[PBE] barium thulium cobalt telluride (Ba2TmCoTe5) (Cmc21) (remark: 4f levels left out): theoretical gap between filled and empty bands at the mesh's k-points, which can be wider than the band gap (0 if under 0.1 eV) = 0.00 eV
[PBEsol] fcc copper: bulk modulus = 170 GPa [experimental value: bulk modulus = 140 GPa (293 K, soft)]
[PBE] magnesium zirconium osmium carbide (MgZrOs2C4) (P4mm), (110) biaxial strain, ε∥ = +2%, ε⊥ = 0 (remark: doubtful): energy relative to the unstrained cell = 12.79 meV/atom
[PBEsol] W3Mo2 intermetallic (C2/m): volume = 15.5 Å³ per atom
[vdW-DF2] Mg2ScTa intermetallic (Pmm2), +1% (001) biaxial strain: density of states within about 0.2 eV of the Fermi level = 0.901 states/eV per atom
[PBEsol] indium gallium telluride (In3GaTe4) (I422): lattice constant a = 8.171 Å, lattice constant c = 7.045 Å, density = 6.527 g/cm³, mean distance to the nearest neighbour = 2.987 Å
[PBEsol+D3(BJ)] ZnSnN2 (P-6m2): density of states within about 0.2 eV of the Fermi level = 0.241 states/eV per atom
[PBEsol] rubidium lanthanum tin oxide (RbLaSn2O6) (P4/mmm): bulk modulus = 155 GPa
[LDA] CdI2-type manganese(II) iodide, under 6 GPa pressure (remark: not the ground state): net magnetic moment = 1.67 μB per atom
[PBE] hafnium niobium tungsten silicide (HfNbW2Si4) (Pmm2): formation energy = -0.21 eV per atom
[PBE+D3(BJ)] cubic BiAlO3: volume = 10.7 Å³ per atom
[PBE] OsFeNi6 intermetallic (C2/m), +3% (001) biaxial strain: lattice constant a = 8.291 Å, lattice constant b = 3.660 Å, lattice constant c = 6.904 Å, density = 10.56 g/cm³, mean distance to the nearest neighbour = 2.497 Å, shortest distance from Os to its first shell of neighbours = 2.504 Å